DFT results

compound	symmetry	system	theory	remark	result
Ni-Al compound Ni<sub>2</sub>Al<sub>3</sub>	P-3m1, trigonal	Cu diffusing by the vacancy mechanism, on the Al sublattice, in a pair with one Al vacancy	RPBE on r²SCAN geometries	not checked against measurements; activation energies built on it missed their lab check	migration barrier within the (001) plane 1.02 eV; upper bound on the barrier to 3D long-range migration, E<sub>m</sub> 1.22 eV; highest saddle-point energy for solute jumps, relative to the most stable solute–vacancy pair 1.02 eV
oxidative addition reaction Rh(Me-amd)(CO)(g) + CH<sub>4</sub>(g) → RhH(Me-amd)(CH<sub>3</sub>)(CO)(g)	-	Me-amd: N,N'-dimethylacetamidinate	ωB97M-V//ωB97X-D3(BJ)	this method missed its lab check on activation energies	enthalpy of the singlet transition state relative to the separated reactants at 298 K -11.1 kJ mol⁻¹
4H-silicon carbide	-	H<sub>i</sub>–Al<sub>Si</sub>, at the k site of Si, total magnetic moment 1 μ_B for q = -1 and 0 μ_B for q = -2	HSE06 hybrid DFT	one charge is never the lowest (negative U); the pair isn't bound at some charges	total mass-weighted distortion ΔQ (-1/-2) 1.10 amu^½ Å; largest atomic displacement between the -1 and -2 charge states 0.26 Å
a shorted capacitor of polar (Pca21) HfO2 (111) between Ru(0001) electrodes	-	6 cation planes thick, hcp Ru strained to fit the film, abrupt single-domain model, polarization counted from cubic fluorite, with 1/2 O added and 1/2 H added for each outermost cation at its top interface, polarized toward the top interface	r²SCAN+rVV10	not checked against measurements	Δ(E<sub>CBM</sub> − E<sub>F</sub>) at the top interface relative to the stoichiometric termination 0.07 eV